| Compound | Symmetry | System | Theory | Relative volume change [%] |
|---|---|---|---|---|
| ordered Zr0.5Ti0.5O2 | P-4m2 | at p = 4 GPa | DFT-PBE | -2.558 |
| Sc2 Si1 Zn1 | P4/mmm | at p = 6 GPa | DFT-PBEsol | -5.850 |
| Mo4CoNi | R-3m | at 1.5 GPa | DFT-PBE | -0.883 |
| Bi2 Sn1 Te4 | I-4m2 | at p = 4 GPa | DFT-PBE | -8.673 |
| Co1 Ir1 Ru2 Si8 | R3m | at p = 6 GPa | DFT-PBEsol | -2.978 |
| Hf1 O9 Sr3 Ti2 | P4/mmm | at p = 16 GPa | DFT-PBE | -7.840 |
| Sb1 Sn1 | P6/mmm | at p = 6 GPa | DFT-r2SCAN | -8.502 |
| Hf2 In1 N5 Sc2 | R-3m | at p = 6 GPa | DFT-PBE | -3.848 |